Computed values

Formula & Space group & Case & Functional & Result \\
\hline
tetragonal TiTaCo$_2$(110) slab & P4/mmm, tetragonal & t$_{film}$ = 8.0 Å & r2SCAN & average DOS within approximately ±0.2 eV of the Fermi level 0.826 states/eV per atom \\
rhombohedral BaSr$_2$Cu(11$\bar{2}$0) slab & R$\bar{3}$m, rhombohedral & t$_{film}$ = 4.3 Å & r2SCAN & average DOS within approximately ±0.2 eV of the Fermi level 1.427 states/eV per atom \\
cubic Sc$_2$RhZn(110) slab & Fm$\bar{3}$m, cubic & t$_{film}$ = 6.9 Å & WC & average DOS within approximately ±0.2 eV of the Fermi level 0.852 states/eV per atom \\
La$_3$Ni$_3$Ge$_2$ & - & film, in (001) orientation,, ca. 8 Å thick, in the ordered crystal's own setting & vdW-DF2 & average DOS within approximately ±0.2 eV of the Fermi level 0.961 states/eV per atom \\
L12 PuPd3 & Pm-3m & - & vdW-DF-cx & average DOS within approximately ±0.2 eV of the Fermi level 5.699 states/eV per atom; ⟨v$_F$⟩ 0.825 10⁵ m/s \\
TaIr & - & film, in (101) orientation,, thickness ≈ 11 Å, indexed as {210} in the underlying cubic cell, Co substituted for the outermost Ir & mBEEF & average DOS within approximately ±0.2 eV of the Fermi level 0.916 states/eV per atom \\
Ba2Pt2In & C2/c & - & PBEsol & average DOS within approximately ±0.2 eV of the Fermi level 0.426 states/eV per atom \\
VW & P4/nmm & - & rev-vdW-DF2 & average DOS within approximately ±0.2 eV of the Fermi level 0.849 states/eV per atom; ⟨v$_F$⟩ 5.202 10⁵ m/s \\
trigonal TiVMo$_2$N$_4$ & P3m1, trigonal & - & r2SCAN+SOC & average DOS within approximately ±0.2 eV of the Fermi level 0.510 states/eV per atom \\
tetragonal Hf$_2$RhZn(110) slab & P4/mmm, tetragonal & t$_{film}$ = 11.6 Å & v2-sregTM & average DOS within approximately ±0.2 eV of the Fermi level 0.840 states/eV per atom \\
trigonal Y$_3$C$_2$ & P$\bar{3}$m1, trigonal & - & HSE06 & average DOS within approximately ±0.2 eV of the Fermi level 0.253 states/eV per atom \\
tetragonal Mg$_5$Rh$_4$Pd(110) slab & P4/mmm, tetragonal & t$_{film}$ = 4.4 Å & r2SCAN & average DOS within approximately ±0.2 eV of the Fermi level 1.244 states/eV per atom \\
tetragonal HfCoSi(100) slab & P4/nmm, tetragonal & t$_{film}$ = 5.5 Å & PBEsol & average DOS within approximately ±0.2 eV of the Fermi level 0.991 states/eV per atom \\
Sc2Ag2Al & Cmmm & (110) surface, 8.4 Å film & LDA & average DOS within approximately ±0.2 eV of the Fermi level 0.979 states/eV per atom \\
YZrB4 & P6/mmm & (11-20) surface, 4.8 Å film & r2SCAN & average DOS within approximately ±0.2 eV of the Fermi level 0.271 states/eV per atom \\
hexagonal BaAu$_5$(10$\bar{1}$0) slab & P6/mmm, hexagonal & t$_{film}$ = 8.0 Å & HSE06 & average DOS within approximately ±0.2 eV of the Fermi level 0.477 states/eV per atom \\